amorphous InGaZnO4 of low density (5.53 g/cm³), Ga atom (bonded to 4 O; 3.58 Å from the defect) at an O vacancy holding one H (charge -1; as H on metal; the missing O was bonded to 1 In, 1 Ga and 2 Zn; nearest metals Ga at 1.9 Å, Zn at 2.0 Å, In at 2.2 Å, Zn at 2.7 Å and Ga at 3.5 Å) by HSE06 on r²SCAN geometries (remark: such values missed their lab check; a learned potential made the glass; it may ionize in a larger cell; metals trap two of the electrons, and in HSE06 such forms are almost never as stable as charge +1) -> ⁷¹Ga quadrupolar coupling constant C_Q 16.8 MHz